- Ir-Rh compound Ir2Rh in I4/mmm, (001) face, t_film = 11.4 Å: PBEsol+DMFT computed bandgap energy 0.00 eV
- SrMg2CrN4 in Pmn21, (110) surface, 8.8 Å film: r2SCAN meta-GGA computed bandgap energy 1.91 eV
- Ir-Rh-Zn compound IrRh2Zn in I4/mmm, (100) face, t_film = 3.8 Å: r2SCAN meta-GGA computed bandgap energy 0.00 eV
- ordered Ta0.8Nb0.2 in I4/m: HISS computed bandgap energy 0.00 eV
- Mo-Ru-Al compound MoRu6Al5 in Immm, (001) face, t_film = 19.0 Å: HSE06 hybrid DFT computed bandgap energy 0.00 eV
- Pt4NiCo5 in Cmmm: HSE06 hybrid DFT computed bandgap energy 0.00 eV
- Fe5WSi4, (110) film, about 8 Å thick (on the ordered crystal's own axes), with Os for the outermost Fe: HSE06 hybrid DFT computed bandgap energy 0.00 eV
- Ti-V-Al compound TiVAl2 in P4/mmm: PBEsol+DMFT computed bandgap energy 0.00 eV